Formula	Space group	System	Method	Remark	Result
polar orthorhombic (Pca21) ZrO2 with N on 3.12% of the anion sites and F on 3.12% of the anion sites	-	stress-free, Zr32O60N2F2 cell, uniform polarization reversal with the polar and spacer layers swapping roles	r²SCAN	the same calculation in r2SCAN+rVV10 missed its lab check; real films switch at far lower fields	E_c,int from the path's maximum slope, forward direction 11.4 MV/cm; intrinsic coercive field for backward switching, from the steepest slope of the energy path 5.4 MV/cm
hexagonal La2O3	P-3m1	Hf on La's site next to interstitial O, charge +2, spin 1/2, about C1 symmetry, nucleus: O with 1 Hf at 2.05 Å and 3 La at 2.43 to 3.03 Å, 2.43 Å from the atom with the most spin	r2SCAN on HSE06 geometries	-	e²qQ/h for ¹⁷O -4.94 MHz; Voronoi spin population of the atom 0.279 electrons